{"compound": "inverse perovskite lithium barium fluoride", "system": "temperature: 300", "method": "r2SCAN meta-GGA", "share of the heat-carrying phonons' scattering that is by four-phonon collisions at 300 K by the Boltzmann equation in r2SCAN [%]": 11, "free path beyond which half of the heat is carried at 300 K by the Boltzmann equation in r2SCAN [nm]": 5.3}